Compound & Case & Theory & Remark & Result \\
\hline
TiN(001)/m-HfO$_{2}$(010)/TiN(001) (+3.7 O/nm²) & O vacancy (4.3 Å into the monoclinic HfO2(010) from the electrode's outer plane; nearest its centre are Hf at 2.2 Å, O at 2.3 Å and O at 2.5 Å) in a stack & PBEsol on r2SCAN geometries & atoms' shifts narrowly missed their lab check; one small model of the interface; includes a wider rearrangement of the stack & initial-state contribution to the defect-induced Hf 4f binding-energy shift of an atom 2.2 Å from the defect's center 0.32 eV; initial-state contribution to the defect-induced O 1s binding-energy shift of an atom 2.3 Å from the defect's center 0.11 eV; initial-state contribution to the defect-induced O 1s binding-energy shift of an atom 2.5 Å from the defect's center 0.28 eV; initial-state contribution to the defect-induced Hf 4f binding-energy shift of an atom 2.6 Å from the defect's center 0.26 eV; initial-state O 1s BE shift due to the defect for the atom with the lower of 2 distinct values 2.6 Å from its center 0.14 eV; initial-state contribution to the defect-induced O 1s binding-energy shift ΔE$_{B}$ of an individual atom 2.6 Å from the defect center (algebraically higher of 2 distinct shifts at that distance) 0.22 eV \\
amorphous HfO2 on amorphous In2O3 & O vacancy with added NH (charge +2; 1.3 Å into the amorphous In2O3 from the interface; nearest its centre are H at 0.5 Å, N at 0.5 Å and O at 1.6 Å) in a stack & PBEsol on HSE06 geometries & atoms' shifts narrowly missed their lab check; one small model of the interface; includes a wider rearrangement of the stack & initial-state contribution to the defect-induced Hf 4f binding-energy shift of an atom 3.4 Å from the defect's center 0.18 eV; initial-state contribution to the defect-induced O 1s binding-energy shift of an atom 3.4 Å from the defect's center 0.31 eV; initial-state contribution to the defect-induced O 1s binding-energy shift of an atom 3.5 Å from the defect's center -0.18 eV; initial-state contribution to the defect-induced In 3d binding-energy shift of an atom 3.6 Å from the defect's center 0.22 eV; initial-state contribution to the defect-induced O 1s binding-energy shift of an atom 3.7 Å from the defect's center 0.43 eV \\